Calculated properties

LaLuCO [R3m], (11-20) surface, 7.1 Å film by PBEsol => electron affinity 2.01 eV
monoclinic GaAl2In3N6 [No. 8], (010) surface, t_film = 14.9 Å by PBE+D3 => ionization potential 5.11 eV